Compound	System	Method	Remark	O 1s XPS binding energy shift (initial-state approximation) referenced to the mean of all O sites in the defect-free film [eV]	ΔE_B(O 1s, initial state) with respect to the same site in the defect-free cell [eV]
amorphous-phase InGaZnO4	O atom (bonded to 2 Ga and 2 Zn; 3.41 Å from the defect) at an O vacancy holding two H (charge 0; as two H on metals; the missing O was bonded to 2 Ga and 1 Zn; nearest metals Ga at 1.9 Å, Zn at 2.1 Å, Ga at 2.5 Å, Ga at 3.1 Å and Zn at 3.4 Å)	DFT (r2SCAN)	not checked against measurements; a learned potential made the glass; with the core hole its sign may differ	1.03	0.33